HfZrO4 in Pc, Sr on Hf's site next to Sr on Hf's site, an ordered alloy
functional: hybrid DFT (HSE06)
binding energy ((Sr_Hf-Sr_Hf)^{-2} formed from Sr_Hf^{-2} + Sr_Hf^{0}, positive if bound): 0.28 eV

4H-SiC, B_C–v_Si center
functional: hybrid DFT (HSE06)
remark: B_C–v_Si can rearrange into a lower defect; v_Si can rearrange into a lower defect
binding energy ((B_C-v_Si)^{+3} formed from B_C^{+1} + v_Si^{0} + 2 h⁺, positive if bound): 2.57 eV
binding energy ((B_C-v_Si)^{-3} formed from B_C^{-1} + v_Si^{-2}, positive if bound): 0.15 eV

GaN, C_N–F_N center
functional: hybrid DFT (HSE06)
binding energy ((C_N-F_N)^{+2} formed from C_N^{0} + F_N^{+2}, positive if bound): 0.29 eV
binding energy ((C_N-F_N)^{+1} formed from C_N^{-1} + F_N^{+2}, positive if bound): 1.03 eV
binding energy ((C_N-F_N)^{-1} formed from C_N^{-1} + F_N^{0}, positive if bound): 0.33 eV

rutile (TiO2), Nb_Ti–v_Ti center
functional: hybrid DFT (HSE06)
remark: sensitive to the host's soft mode; the host may rearrange around Nb_Ti–v_Ti(+1); the host may rearrange around v_Ti(0)
binding energy (Fermi level at the host's own trapped hole's level, positive if bound): 0.13 eV